Computed values

1. cubic ScAg12 (Im-3, #204), (111) slab: r2SCAN surface energy 0.97 J/m2
2. tetragonal CaRh4As2 (P42/mnm, #136): r2SCAN bulk modulus 171 GPa
3. orthorhombic Cu3ScTe3 (Imm2, #44): r2SCAN+rVV10 volume 24.0 Å³/atom
4. Cs8Zr4Ti6Ge6O35Te (P1): HSE06 calculated band gap 3.38 eV